According to r²SCAN, Ti<sub>3</sub>Co<sub>2</sub>Au<sub>3</sub> [P-62m, no. 189] (at a pressure of 8 GPa) has a V/N of 14 A^3/atom.
At the GGA-PBEsol level, Al<sub>2</sub>SbAs [P-6m2, no. 187] shows a ΔH<sub>f</sub> of -0.1 eV per atom.
At the rev-vdW-DF2 level, SbB<sub>3</sub>N<sub>4</sub> [Cm, no. 8] shows a V/N of 12 A^3/atom.
At the GGA-PBEsol level, AuCu<sub>2</sub>GaS<sub>4</sub> [P1, no. 1] shows a ΔH<sub>f</sub> of -0.3 eV per atom.
According to GLLB-SC, WSSe [P-6m2, no. 187] ((0001) plane strained biaxially by +1%, remaining dimensions unchanged) has a direction-averaged hole mass m<sub>h</sub> (harmonic mean) of 0.751 m_0.
At the HSE06+D3 level, BSe [R-3m, no. 166] (at a pressure of 2 GPa) shows a ΔV/V of -6.149 %.
At the PET-MAD-S 1.6+D3(BJ) (machine-learned potential) level, urea phase IV (CH<sub>4</sub>N<sub>2</sub>O) (at a pressure of 2 GPa) (remark: without LO-TO splitting) shows a top zone-centre optical mode of 3605 cm^-1.
According to PET-OMat-S (machine-learned potential), Mn<sub>4</sub>NiAl<sub>5</sub> [P4/mmm, no. 123] (remark: without LO-TO splitting) has a top zone-centre optical mode of 334 cm^-1.
At the GGA-PBEsol level, La2AgSi [Fm-3m] (remark: without LO-TO splitting) shows a top zone-centre optical mode of 189 cm^-1.
At the SevenNet-l3i5 (machine-learned potential) level, MgSb<sub>2</sub>O<sub>6</sub> [P-31m, no. 162] shows a lowest optical phonon frequency at Γ (imaginary shown as negative) of 112.6 cm^-1.
According to HSE12s, PSe<sub>2</sub> [R-3m, no. 166] has a calculated band gap of 0.0 eV.
At the PET-OMAD-S (machine-learned potential) level, AgPtB [P-3m1, no. 164] shows a V/N of 13 A^3/atom.